Computed values

When the fluorine-on-oxygen substitutional defect in InGaZnO4 (amorphous) (mean over 3 sites with 3 In + 1 Zn around the defect's anion, Fermi level at the conduction band minimum, against ½F2 and ½O2) is calculated with HSE06 (remark: a learned potential made the glass; not checked against measurements; some sites trap no further electrons), the formation energy (charge +1) is -0.51 eV. When adsorbed cyclo-C(CHCH)CCCHCH on the (10-15) surface of ruthenium is calculated with r²SCAN+rVV10//rev-vdW-DF2 (remark: the same calculation in rev-vdW-DF2 missed its lab check), the formation energy (against CH4(g) and H2(g)) is 6.91 eV. When Mo(CO)2 adsorbed on Mo(110) with an O precoverage of 11.4 nm⁻² (1.75 nm² cell) is calculated with r²SCAN+rVV10//rev-vdW-DF2 (remark: the same calculation in rev-vdW-DF2 missed its lab check on clean surfaces; the layer has a lower arrangement that the search missed), the formation energy (against Mo(s), CH4(g), H2O(g) and H2(g)) is 4.31 eV.